DFT results

crystal, space group, system, functional, result
Mg₃Hf₂TiIr₃Ga₃, Imm2, +3.6% (001) biaxial strain, HISS, calculated energy gap 1.53 eV
CdTlN3O6, R3, -, SevenNet-0 (machine-learned potential), heat of formation -0.50 eV/atom
Ca₂MnO₃, P3̄m1, -, r²SCAN, atomic volume 12.7 A^3/atom
NbTi3Sb2P2, P3m1, -, r²SCAN, atomic volume 18.2 A^3/atom